At the a fit to the RPA's screening (on r2SCAN's bands) level, ordered Mg0.5Zn0.5S [No. 122] shows a screening parameter of 1.23 Å⁻¹. At the a fit to the RPA's screening (on r2SCAN's bands) level, SrYScO4 [Pnma] shows a screening parameter of 1.43 Å⁻¹. According to a fit to the RPA's screening (on r2SCAN's bands), Ag2Sr2SeSF2 [No. 160] has a screening parameter of 1.30 Å⁻¹. According to a fit to the RPA's screening (on r2SCAN's bands), Cd7PbCl12F6 [No. 149] has a screening parameter of 1.30 Å⁻¹. At the a fit to the RPA's screening (on r2SCAN's bands) level, Li6BaCa3P2N8 [P-3m1] shows a screening parameter of 1.34 Å⁻¹. According to a fit to the RPA's screening (on r2SCAN's bands), β-NaFeO2-type lithium selenoindate has a screening parameter of 1.15 Å⁻¹. According to a fit to the RPA's screening (on r2SCAN's bands), gallium antimonate [No. 109] has a screening parameter of 1.47 Å⁻¹. At the a fit to the RPA's screening (on r2SCAN's bands) level, ScAlO3 [R3c] shows a screening parameter of 1.49 Å⁻¹. According to a fit to the RPA's screening (on r2SCAN's bands), Mg5Sr3Se8 [No. 166] has a screening parameter of 1.22 Å⁻¹. According to a fit to the RPA's screening (on r2SCAN's bands), CdBa2As2 [No. 59] has a screening parameter of 1.16 Å⁻¹. According to a fit to the RPA's screening (on r2SCAN's bands), RbSrCl3 [R-3] has a screening parameter of 1.23 Å⁻¹. At the a fit to the RPA's screening (on r2SCAN's bands) level, RbSb [P21/c] shows a screening parameter of 1.05 Å⁻¹. According to a fit to the RPA's screening (on r2SCAN's bands), Zn9Mg2GeF24 [No. 12] has a screening parameter of 1.42 Å⁻¹. At the a fit to the RPA's screening (on r2SCAN's bands) level, Al2O2(TeO3) [P-1] shows a screening parameter of 1.38 Å⁻¹. At the a fit to the RPA's screening (on r2SCAN's bands) level, Na2S2O7 [P-1] shows a screening parameter of 1.40 Å⁻¹. At the a fit to the RPA's screening (on r2SCAN's bands) level, Al3Li2NaSb2Te2Br2 [No. 115] shows a screening parameter of 1.09 Å⁻¹. At the a fit to the RPA's screening (on r2SCAN's bands) level, ZrMg3Ca6Li2S12 [No. 5] shows a screening parameter of 1.24 Å⁻¹. At the a fit to the RPA's screening (on r2SCAN's bands) level, RbLi6B2O6F [No. 62] shows a screening parameter of 1.36 Å⁻¹. At the a fit to the RPA's screening (on r2SCAN's bands) level, CuAlTeS [Cc] shows a screening parameter of 1.23 Å⁻¹. According to a fit to the RPA's screening (on r2SCAN's bands), B17PN18 [No. 156] has a screening parameter of 1.36 Å⁻¹. According to a fit to the RPA's screening (on r2SCAN's bands), Sn3GaI5Cl4 [No. 147] has a screening parameter of 1.13 Å⁻¹. At the a fit to the RPA's screening (on r2SCAN's bands) level, Zr2Cu3LiO6 [No. 12] shows a screening parameter of 1.33 Å⁻¹. According to a fit to the RPA's screening (on r2SCAN's bands), Be3BN3 [No. 186] has a screening parameter of 1.53 Å⁻¹. At the a fit to the RPA's screening (on r2SCAN's bands) level, CuAlTe2 [I-42d] shows a screening parameter of 1.17 Å⁻¹. At the a fit to the RPA's screening (on r2SCAN's bands) level, Lu2Sc2O6H2Se [No. 166] shows a screening parameter of 1.40 Å⁻¹. At the a fit to the RPA's screening (on r2SCAN's bands) level, Y2HfS5 [Pnma] shows a screening parameter of 1.34 Å⁻¹. According to a fit to the RPA's screening (on r2SCAN's bands), Ga4SrSe7 [No. 31] has a screening parameter of 1.19 Å⁻¹. According to a fit to the RPA's screening (on r2SCAN's bands), Cu3PSe2S2 [No. 31] has a screening parameter of 1.28 Å⁻¹. According to a fit to the RPA's screening (on r2SCAN's bands), ScSbSe3 [No. 160] has a screening parameter of 1.22 Å⁻¹. At the a fit to the RPA's screening (on r2SCAN's bands) level, CdSrLiAsS [No. 164] shows a screening parameter of 1.20 Å⁻¹. At the a fit to the RPA's screening (on r2SCAN's bands) level, CsAg2I3 [P21] shows a screening parameter of 1.20 Å⁻¹. According to a fit to the RPA's screening (on r2SCAN's bands), ordered Cd0.75Zn0.25O [No. 155] has a screening parameter of 1.19 Å⁻¹.